Calculated properties

DFT (PBEsol) run on titanium nickel silicide TiNiSi4 (P4/mmm) finished: heat of formation = -0.45 eV/atom
DFT (r2SCAN) run on yttrium scandium nitride Y5ScN4 (C2/m) finished: density = 5.121 g/cc, mean nearest-neighbour (NN) spacing = 2.358 angstrom, unit-cell parameter a = 18.18 angstrom, b-axis lattice constant = 3.448 angstrom, c-axis lattice parameter = 5.973 angstrom, cell angle beta (conventional cell) = 109.2 degrees